DFT results

| Compound | Case | Functional | Frequency at 50% cumulative lattice thermal conductivity for 100 nm grains [cm⁻¹] | Frequency at 90% cumulative lattice thermal conductivity for 100 nm grains [cm⁻¹] |
|---|---|---|---|---|
| zircon-type YbVO4 | at 600 K | r2SCAN meta-GGA | 71 | 340 |